Computed values

wurtzite GaN [P63mc], Al on Ga's site next to interstitial N, charge +2, spin 1/2, about C1 symmetry, nucleus: Ga with 4 N at 1.92 to 1.97 Å, 5.36 Å from the atom with the most spin
functional: PBEsol on HSE06 geometries
remark: the isotropic part lacks core polarization
A_iso(⁶⁹Ga): 12.3 MHz
Ga-69 dipolar hyperfine constant A_dip (A∥ = A_iso + 2A_dip): 1.11 MHz